Computed values

face-centered cubic Au, -3% (111) biaxial strain by N12 → resistivity times mean free path, ρλ (in the basal plane) 8.246 10⁻¹⁶ Ω m², resistivity times mean free path, ρλ (along c) 8.615 10⁻¹⁶ Ω m², mean in-plane stress, positive in tension -7.454 GPa
hexagonal IrPd (space group No. 187) by r2SCAN → resistivity times mean free path, ρλ (in the basal plane) 5.995 10⁻¹⁶ Ω m², resistivity times mean free path, ρλ (along c) 3.902 10⁻¹⁶ Ω m²
CaScCu2Si2 (space group P-3m1) by PBEsol → resistivity times mean free path, ρλ (in the basal plane) 16.70 10⁻¹⁶ Ω m², resistivity times mean free path, ρλ (along c) 21.58 10⁻¹⁶ Ω m², Poisson's ratio (Hill average) 0.226, longitudinal speed of sound in a polycrystal 6.072 km/s, transverse speed of sound in a polycrystal 3.612 km/s, elastic Debye temperature 461.8 K
tetragonal YScAg2 (space group No. 123) by r2SCAN → resistivity times mean free path, ρλ (in the basal plane) 11.51 10⁻¹⁶ Ω m², resistivity times mean free path, ρλ (along c) 14.23 10⁻¹⁶ Ω m²
tetragonal Mo2CuRh (space group No. 139), fixed Mo2IrRh cell by PBEsol → resistivity times mean free path, ρλ (in the basal plane) 5.883 10⁻¹⁶ Ω m², resistivity times mean free path, ρλ (along c) 9.684 10⁻¹⁶ Ω m²
tetragonal ScPtAg (space group No. 107) by r2SCAN → resistivity times mean free path, ρλ (in the basal plane) 15.23 10⁻¹⁶ Ω m², resistivity times mean free path, ρλ (along c) 11.09 10⁻¹⁶ Ω m²
tetragonal Pt (space group No. 139) by LDA → resistivity times mean free path, ρλ (in the basal plane) 4.106 10⁻¹⁶ Ω m², resistivity times mean free path, ρλ (along c) 3.438 10⁻¹⁶ Ω m²
CuRh2Pt (space group I4/mmm) by PBEsol → resistivity times mean free path, ρλ (in the basal plane) 8.303 10⁻¹⁶ Ω m², resistivity times mean free path, ρλ (along c) 15.16 10⁻¹⁶ Ω m², Poisson's ratio (Hill average) 0.320, longitudinal speed of sound in a polycrystal 5.299 km/s, transverse speed of sound in a polycrystal 2.728 km/s, elastic Debye temperature 382.9 K
tetragonal YScZr (space group No. 107) by r2SCAN → resistivity times mean free path, ρλ (in the basal plane) 9.648 10⁻¹⁶ Ω m², resistivity times mean free path, ρλ (along c) 17.34 10⁻¹⁶ Ω m²
tetragonal MoNb2CN2 (space group No. 139) by PBEsol → resistivity times mean free path, ρλ (in the basal plane) 4.939 10⁻¹⁶ Ω m², resistivity times mean free path, ρλ (along c) 7.927 10⁻¹⁶ Ω m², Poisson's ratio (Hill average) 0.292, longitudinal speed of sound in a polycrystal 7.835 km/s, transverse speed of sound in a polycrystal 4.248 km/s, elastic Debye temperature 645.4 K
tetragonal MgScAuPt (space group No. 99) by TM → resistivity times mean free path, ρλ (in the basal plane) 10.44 10⁻¹⁶ Ω m², resistivity times mean free path, ρλ (along c) 8.265 10⁻¹⁶ Ω m²
hexagonal Ti2AgPtGa2 (space group No. 187) by PBEsol → resistivity times mean free path, ρλ (in the basal plane) 23.02 10⁻¹⁶ Ω m², resistivity times mean free path, ρλ (along c) 4.442 10⁻¹⁶ Ω m², Poisson's ratio (Hill average) 0.326, longitudinal speed of sound in a polycrystal 4.902 km/s, transverse speed of sound in a polycrystal 2.490 km/s, elastic Debye temperature 334.2 K
SrNi2Cu3 (space group P6/mmm), on the lattice of SrNi2Zn3 by PBEsol → resistivity times mean free path, ρλ (in the basal plane) 14.05 10⁻¹⁶ Ω m², resistivity times mean free path, ρλ (along c) 14.07 10⁻¹⁶ Ω m²
rhombohedral Lu2NO (space group No. 166) by BEEF-vdW → resistivity times mean free path, ρλ (in the basal plane) 11.59 10⁻¹⁶ Ω m², resistivity times mean free path, ρλ (along c) 15.07 10⁻¹⁶ Ω m²
rock salt ZrN (space group No. 225), +3% (111) biaxial strain by r²SCAN+D3(BJ) → resistivity times mean free path, ρλ (in the basal plane) 7.106 10⁻¹⁶ Ω m², resistivity times mean free path, ρλ (along c) 6.972 10⁻¹⁶ Ω m², energy relative to the unstrained cell 28.80 meV/atom, mean in-plane stress, positive in tension 12.94 GPa
rhombohedral Hf2CCd (space group No. 160), fixed Hf2CSn cell by PBEsol → resistivity times mean free path, ρλ (in the basal plane) 12.51 10⁻¹⁶ Ω m², resistivity times mean free path, ρλ (along c) 22.85 10⁻¹⁶ Ω m²
tetragonal Hf2MoPt (space group No. 123) by r2SCAN → resistivity times mean free path, ρλ (in the basal plane) 9.939 10⁻¹⁶ Ω m², resistivity times mean free path, ρλ (along c) 17.45 10⁻¹⁶ Ω m²
tetragonal TaAuAl (space group No. 129) by PBEsol → resistivity times mean free path, ρλ (in the basal plane) 10.45 10⁻¹⁶ Ω m², resistivity times mean free path, ρλ (along c) 26.43 10⁻¹⁶ Ω m², Poisson's ratio (Hill average) 0.347, longitudinal speed of sound in a polycrystal 4.108 km/s, transverse speed of sound in a polycrystal 1.988 km/s, elastic Debye temperature 259.8 K
δ-AuSn by r2SCAN → resistivity times mean free path, ρλ (in the basal plane) 10.53 10⁻¹⁶ Ω m², resistivity times mean free path, ρλ (along c) 12.09 10⁻¹⁶ Ω m²
TiTa2W3 (space group P-3m1) by PBEsol → resistivity times mean free path, ρλ (in the basal plane) 5.935 10⁻¹⁶ Ω m², resistivity times mean free path, ρλ (along c) 7.607 10⁻¹⁶ Ω m², Poisson's ratio (Hill average) 0.358, longitudinal speed of sound in a polycrystal 4.595 km/s, transverse speed of sound in a polycrystal 2.163 km/s, elastic Debye temperature 286.3 K
tetragonal MgNi2Si2 (space group No. 139) by PBEsol → resistivity times mean free path, ρλ (in the basal plane) 9.720 10⁻¹⁶ Ω m², resistivity times mean free path, ρλ (along c) 10.65 10⁻¹⁶ Ω m², Poisson's ratio (Hill average) 0.398, longitudinal speed of sound in a polycrystal 5.971 km/s, transverse speed of sound in a polycrystal 2.459 km/s, elastic Debye temperature 345.6 K
Y2Ga (space group I4/mmm) by r2SCAN → resistivity times mean free path, ρλ (in the basal plane) 15.16 10⁻¹⁶ Ω m², resistivity times mean free path, ρλ (along c) 36.81 10⁻¹⁶ Ω m²
MgCd3 (space group I4/mmm), on the lattice of MgAg3 by r2SCAN → resistivity times mean free path, ρλ (in the basal plane) 8.608 10⁻¹⁶ Ω m², resistivity times mean free path, ρλ (along c) 8.931 10⁻¹⁶ Ω m²
tetragonal PdAuIn2 (space group No. 123), fixed PdNiIn2 cell by r2SCAN → resistivity times mean free path, ρλ (in the basal plane) 10.31 10⁻¹⁶ Ω m², resistivity times mean free path, ρλ (along c) 10.85 10⁻¹⁶ Ω m²